Calculated properties

RPBE//rev-vdW-DF2 gives the reaction Mo((CH3)3CN)2(N(CH3)2)2* → Mo((CH3)3CN)2(CH3NCH2)(N(CH3)2)* + H* on Si-terminated tetragonal MoSi2(112) (remark: this method puts whole depositions too far uphill) a reaction energy (each species adsorbed separately) of -0.18 eV. DFT (PBEsol) gives N-doped m-HfO2 (P21/c), 6.25% of anion sites substituted, with 3.12% compensating O vacancies (σ = 0, Hf32O58N4 supercell) (remark: not checked against measurements) a mean optical permittivity of 5.10.